Simulation summary

According to DD-PBE0 on HSE06 geometries, the complex formed by a Sc-on-Al substitution and an Al vacancy in wurtzite aluminum nitride (charge -1, spin 1, about Cs symmetry, nucleus: Al with 4 N at 1.87 to 1.89 Å, 1.89 Å from the atom with the most spin, mean of 2 alike) (remark: the isotropic part lacks core polarization) has a ²⁷Al isotropic hyperfine coupling constant of -12.3 MHz and a ²⁷Al dipolar hyperfine coupling b (A∥ = a_iso + 2b) of 0.71 MHz.
At the r2SCAN on HSE06 geometries level, Ge on Al's site next to Hf on Al's site in alpha-Al2O3 (R-3c) (charge -1, spin 1/2, about C3 symmetry, nucleus: Al with 6 O at 1.85 to 1.98 Å, 4.73 Å from the atom with the most spin, mean of 3 alike) (remark: the isotropic part lacks core polarization) shows a ²⁷Al isotropic hyperfine coupling constant of 5.27 MHz and a ²⁷Al dipolar hyperfine coupling b (A∥ = a_iso + 2b) of 0.36 MHz.